Computed values

CaCu2GaSi (space group I4mm, No. 107) (at the lattice parameters of CaRh2GaSi) was studied in PBEsol, where its mean density of states in a window of roughly ±0.2 eV centred on EF equals 0.421 states/eV per atom, its orientationally averaged unscreened plasma frequency equals 6.102 eV, its intraband plasma frequency ωp (E ∥ ab) equals 5.627 eV, its Drude ħω_p (c-axis component) equals 6.954 eV, its orientation-averaged ρλ product equals 10.50 10⁻¹⁶ Ω m² and its resistivity–mean free path product in the basal plane equals 11.18 10⁻¹⁶ Ω m².